DFT results

Compound; Space group; Case; Functional; Remark; Result
MoSeTe; P63mc, hexagonal; substitutional Sb on the Te site, 1 out of 8; rev-vdW-DF2; -; substitution energy E_sub 1.07 eV
TiRu2IrO8; Cmm2, orthorhombic; neutral Ru vacancy (site 1 of 2), vs. pure elements, 24 atoms/cell; DFT (PBEsol); doubtful: it includes the strain energy of another functional's geometry; defect formation enthalpy ΔH_f 3.77 eV
In2TeSe; P3m1; sheet, 1 layer; DFT-LDA; -; calculated direct band gap 1.018 eV
KSnAs; -; thin film exposing the (10-10) face, thickness ≈ 7 Å; DFT (PBEsol); -; calculated E_g 0.44 eV